crystal; symmetry; method; magnetic moment [μ_B/atom]
B-type Lu2O3; -; DFT-r2SCAN; 0.0
Al2SbAs; I-42d, No. 122; HSEsol; 0.0
Pd2Te3; R-3, No. 148; DFT-r2SCAN; 0.0
Ca18HfOsMo4O36; P-3, No. 147; DFT-r2SCAN; 0.0